Fr₃MnO₄ (#44) by r²SCAN+U+rVV10 => magnitude of ms(Mn) with SOC 1.56 μ_B
Rb2BaCr2O8 (R-3m) by r2SCAN => O 2p orbital occupancy per atom 4.8, centre of gravity of the occupied O 2p states with respect to the top of the valence band -1.68 eV